gaseous Sn(MeCp)2, name: bis(methylcyclopentadienyl)tin / ωB97X-D3(BJ) / Hirshfeld charge on the Sn atom 0.38 e / Hirshfeld charge on each methylcyclopentadienyl ligand -0.19 e